Computed values

Calculations on a vacuum-separated HfO₂ (001) slab containing 6 cation planes and constructed from the non-centrosymmetric orthorhombic structure (space group Pca2_1) (polar axis c, 1×2 cell, with 2 × (OH⁻ added on the positive face and H⁺ added on the negative face), doped with 1 La for Hf and 1 F for O per 52 Å² cell, dopants in the middle layers) with one-shot HSE06 on r²SCAN+rVV10 orbitals and geometries (remark: not checked against measurements) yield a solution energy (taking up hexagonal La2O3 and HF and giving off monoclinic HfO2 and H2O) of -0.809 eV per La. With one-shot HSE06 on r²SCAN+rVV10 orbitals and geometries, we obtain for a free-standing Hf₀.₅Zr₀.₅O₂ slab (parent phase: monoclinic P21/c, orientation: (1̄11), cation layers: 6) (Hf and Zr in alternate planes, bare, doped with 2 La for Hf and 1 O vacancy per 44 Å² cell, dopants in the second cation layer) (remark: not checked against measurements; includes a move of the O vacancy to the surface) an energy to incorporate lanthanum from hexagonal La₂O₃ while expelling monoclinic HfO₂ of 0.623 eV per La.